When TaNb2CN2 [Imm2] (-2% biaxial strain in the (010) plane) is calculated with DFT-PBE, the density of electronic states g(E) within roughly 0.2 eV on either side of the Fermi level is 0.364 states/eV per atom, the energy difference ΔE with respect to the unstrained lattice is 17.90 meV per atom and the ⟨σ∥⟩ (tension positive) is -13.59 GPa.